Computed values

Al6P3As2Sb [No. 5] by GGA-PBEsol -> volume per atom 22.6 Å³ per atom